the bcc Mo(110) / 7 atomic planes of N-terminated rock-salt TaN(111) / bcc Mo(110) junction, listed from the bottom up, matched at 6:5:6 surface cells, strained by up to 0.9%, each crystal's close-packed rows turned from the last one's by 19° then 19°; DFT-r2SCAN (remark: an idealized interface); interlayer spacing between the TaN and the upper Mo: 1.69 Å; nearest-neighbour N–Mo spacing (minimum) between the TaN and the overlying Mo: 2.03 Å; nearest-neighbour Ta–Mo spacing (minimum) between the TaN and the overlying Mo: 2.80 Å
bare β-Ga2O3(010), reaction Ga(CH3COO)* + CH3COOH(g) → Ga(CH3COO)2* + H* (on O) at a top Ga atom (originally bonded to 3 O), 1.37 nm² cell; RPBE//r2SCAN+rVV10 (remark: not checked against measurements; a state may be metastable; the surface is metastable, as it has a lower form); ΔE_uptake of the ligand: -1.65 eV
clean Ru(0001), reaction HfCp(OMe)3 → C8H13HfO3* + H* (by C-H scission; HfCp(OMe)3 = (cyclopentadienyl)trimethoxohafnium) at a full inhibitor layer of acetylacetone (enol) (bound by Hacac → C5H7O2* + ½ H2; 2.5 per nm²), less one molecule per cell,, 1.57 nm² supercell; r2SCAN+rVV10 (remark: an unconfirmed saddle; other bonds change too); Bader net atomic charge of the reacting Ru at the saddle point: 0.09 e; Bader net atomic charge of the reacting C at the saddle point: -0.30 e; Bader net atomic charge of the reacting H at the saddle point: 0.04 e
dissociation of CH3NH* into CH3N* and H* on N-terminated ε-TaN(10-11); r2SCAN+rVV10//rev-vdW-DF2 (remark: the same calculation in rev-vdW-DF2 missed its lab check); barrier height from the adsorbed reactant to the transition state: 0.85 eV
clean W(110), reaction [C7H18NSi]* + Hf(NMe2)4 → NMe2* + [C7H18NSi]Hf(NMe2)3* (Hf(NMe2)4 = tetrakis(dimethylamido)hafnium) at a full inhibitor layer of (diethylamino)trimethylsilane (bound by SiMe3(NEt2) → SiC7H18N* + ½ H2; 2.0 per nm²), 1.48 nm² supercell; r2SCAN+rVV10 (remark: not checked against measurements; an unconfirmed saddle); transition-state level, with the zero of energy at the separated reactants: 1.58 eV; transition-state energy relative to the adsorbed state: 2.42 eV
the aqueous cleavage of the Si-O bond of Si(OH)2F-OSi(OH)3 (a cluster model of SiO2) by HCl, 3 further explicit waters, etchant at 1 mol/L, its parts already together, associative path; LC-ωPBE-D3(BJ)/SMD//B3LYP-D4 (remark: this method missed its lab check); largest free energy barrier at 25 °C measured from the reactants or any preceding minimum: 84.1 kJ/mol; common logarithm of the transition-state theory (TST) rate per bond per second with 1 molar pre-associated etchant at 25 °C: -1.9
wurtzite AlN with Ca on 16.7% of the cation sites and Ta on 8.33% of the cation sites, stress-free, one quasi-random Al36Ca8Ta4N48 cell; DFT (LDA) (remark: the same calculation in r2SCAN+rVV10 missed its lab check); kt²: 12.4 %
amorphous SiO2 with 4.1 OH per nm², band of the antisymmetric Si-O stretch of O bonded to two Si (mixed with the rock of CH3 bonded to N; one mode per cell) at the reacting site after the step O-H* + SiMe3(NMe2) → O-SiMe2(NMe2)* + CH4, 1.5 nm² cell; r2SCAN+rVV10 (remark: such values missed their lab check in r2SCAN+rVV10; one small patch, and a learned potential made the glass; noisy force constants; the product may have lower forms); harmonic frequency: 1133 1/cm; harmonic frequency with H replaced by D: 1133 1/cm
Al(CH2CHCH2)Cl* → AlCl* + CH2CHCH2* on Al/Rh-terminated RhAl(110); optB88-vdW//rev-vdW-DF2 (remark: the same calculation in rev-vdW-DF2 missed its lab check); barrier height from the adsorbed reactant to the transition state: 0.30 eV
the gas-phase dissociative ionization e⁻ + GaMe2(OH2) → GaMe2 + H2O⁺ + 2 e⁻; r2SCAN-D4//ωB97X-D3(BJ) (remark: not checked against measurements); thermodynamic threshold energy at 0 K: 12.69 eV
reactant complex of the gas-phase reaction Hf(CH3)2Cp2 + HOSiH2OSiH2OH → Hf(OSiH2OSiH2OH)(CH3)Cp2 + CH4, singlet; path: proton relay through the neighboring OH; second reactant: a molecular model of a pair of neighbouring silanols; surface modeled: silica; ωB97X-D3(BJ); Hf–O distance (bond formed in the reaction): 3.98 Å; bond order (Mayer) of the Hf–O bond formed on going from reactants to products: 0.03; H–C distance (bond formed in the reaction): 2.51 Å; bond order (Mayer) of the H–C bond formed on going from reactants to products: 0.05; H–O distance (bond formed in the reaction): 4.27 Å; bond order (Mayer) of the H–O bond formed on going from reactants to products: 0.00
Y on Mo's site in free-standing monolayer 2H-MoTe2; DFT-HSE06 (remark: such values missed their lab check); (2−/−) level relative to the valence band maximum: 1.37 eV; (2−/−) level's depth below the conduction band minimum: 0.20 eV; absolute (-1/-2) transition level (vacuum level = 0): -3.85 eV